First-principles data

Within r2SCAN, K₂Tc₃S₆ [C2/c, No. 15] is found to have an electron occupation of the 3p subshell per potassium atom of 6.0, a centre of gravity of the occupied K 3p states with respect to the top of the valence band of -13.83 eV, an electron occupation of the 4d subshell per technetium atom of 5.7, a centre of gravity of the occupied Tc 4d states with respect to the top of the valence band of -3.28 eV, an electron occupation of the 3p subshell per sulfur atom of 4.6 and a centre of gravity of the occupied S 3p states with respect to the top of the valence band of -3.10 eV. Within r²SCAN+U, Cs2Cu3ZrF12 [P21/m] is found to have an electron occupation of the 2p subshell per fluorine atom of 5.7 and a centre of gravity of the occupied F 2p states with respect to the top of the valence band of -2.91 eV. Within r2SCAN, SrCo4Al8 [I4/mmm] is found to have an electron occupation of the 3d subshell per cobalt atom of 7.9, a band center ε_3d − E_F of occupied Co states of -2.30 eV, an electron occupation of the 3p subshell per aluminum atom of 2.3 and a band center ε_3p − E_F of occupied Al states of -3.77 eV. Sc₂Mn₄Al₃C₃ [C2/c, No. 15] was studied in r2SCAN, where its electron occupation of the 2p subshell per carbon atom equals 3.4 and its band center ε_2p − E_F of occupied C states equals -4.37 eV. Ba3Pt2Zn2As4 [P-3m1] was studied in r²SCAN+rVV10, where its electron occupation of the 4s subshell per arsenic atom equals 1.8, its band center ε_4s − E_F of occupied As states equals -10.65 eV, its electron occupation of the 4p subshell per arsenic atom equals 4.5 and its band center ε_4p − E_F of occupied As states equals -2.56 eV. Within r2SCAN, Ra₂InO₃Cl [P4/nmm, No. 129] is found to have an electron occupation of the 3p subshell per chlorine atom of 5.8 and a centre of gravity of the occupied Cl 3p states with respect to the top of the valence band of -2.66 eV. Tl₃HgSe₂ [C2/m, No. 12] was studied in r²SCAN+rVV10, where its electron occupation of the 6s subshell per thallium atom equals 1.7, its band center ε_6s − E_F of occupied Tl states equals -5.41 eV, its electron occupation of the 6p subshell per thallium atom equals 1.3, its electron occupation of the 5d subshell per mercury atom equals 9.9, its band center ε_5d − E_F of occupied Hg states equals -6.82 eV and its electron occupation of the 4p subshell per selenium atom equals 4.6. Rb₂As₂P [Fmmm, No. 69] was studied in r²SCAN+rVV10, where its electron occupation of the 3p subshell per phosphorus atom equals 3.8 and its centre of gravity of the occupied P 3p states with respect to the top of the valence band equals -3.05 eV. Within r2SCAN, sphene (CaTiSiO₅) [C2/c, No. 15] is found to have an electron occupation of the 3d subshell per titanium atom of 1.9, a centre of gravity of the occupied Ti 3d states with respect to the top of the valence band of -3.04 eV, an electron occupation of the 3p subshell per silicon atom of 0.9, a centre of gravity of the occupied Si 3p states with respect to the top of the valence band of -4.01 eV, an electron occupation of the 2p subshell per oxygen atom of 5.1 and a centre of gravity of the occupied O 2p states with respect to the top of the valence band of -2.25 eV. Within r2SCAN, TiRhIrCu [Pmmm, No. 47] is found to have an electron occupation of the 3d subshell per titanium atom of 2.8, a band center ε_3d − E_F of occupied Ti states of -2.73 eV, an electron occupation of the 4d subshell per rhodium atom of 8.4, a band center ε_4d − E_F of occupied Rh states of -2.75 eV, an electron occupation of the 5d subshell per iridium atom of 8.1 and a band center ε_5d − E_F of occupied Ir states of -2.97 eV. Within r2SCAN, ZrNb₄Mo₅ [P4/mmm, No. 123] is found to have an electron occupation of the 4d subshell per zirconium atom of 3.1, a band center ε_4d − E_F of occupied Zr states of -1.68 eV, an electron occupation of the 4d subshell per niobium atom of 4.2, a band center ε_4d − E_F of occupied Nb states of -2.06 eV, an electron occupation of the 4d subshell per molybdenum atom of 5.3 and a band center ε_4d − E_F of occupied Mo states of -1.87 eV. Mg₂Pd₃Ag [Cmmm, No. 65] was studied in r2SCAN, where its electron occupation of the 4d subshell per palladium atom equals 9.6, its band center ε_4d − E_F of occupied Pd states equals -2.71 eV, its electron occupation of the 4d subshell per silver atom equals 9.8 and its band center ε_4d − E_F of occupied Ag states equals -4.67 eV. MgPt₂Zn [I4/mmm, No. 139] was studied in r2SCAN, where its electron occupation of the 5d subshell per platinum atom equals 9.3, its band center ε_5d − E_F of occupied Pt states equals -3.27 eV, its electron occupation of the 3d subshell per zinc atom equals 10 and its band center ε_3d − E_F of occupied Zn states equals -7.31 eV. VMn4Co10Si5 [R-3m] was studied in r2SCAN, where its electron occupation of the 3p subshell per silicon atom equals 3.2 and its band center ε_3p − E_F of occupied Si states equals -4.85 eV. Within r2SCAN, AgCu₂SbSe₄ [I4̄2m, No. 121] is found to have an electron occupation of the 4d subshell per silver atom of 9.8, a band center ε_4d − E_F of occupied Ag states of -3.86 eV, an electron occupation of the 3d subshell per copper atom of 9.7, a band center ε_3d − E_F of occupied Cu states of -2.18 eV, an electron occupation of the 5s subshell per antimony atom of 1.6 and a band center ε_5s − E_F of occupied Sb states of -10.71 eV. Within r2SCAN, Y₅Ru₄Pd [P4/mmm, No. 123] is found to have an electron occupation of the 4d subshell per yttrium atom of 2.0, a band center ε_4d − E_F of occupied Y states of -1.88 eV, an electron occupation of the 4d subshell per ruthenium atom of 7.5, a band center ε_4d − E_F of occupied Ru states of -1.47 eV, an electron occupation of the 4d subshell per palladium atom of 9.3 and a band center ε_4d − E_F of occupied Pd states of -3.25 eV.